DFT results

crystal  space group  theory  remark  maximum zone-center phonon frequency (no LO-TO splitting) [cm^-1]
CaIrInGa2Al  Pmma  GGA-PBEsol  without LO-TO splitting  448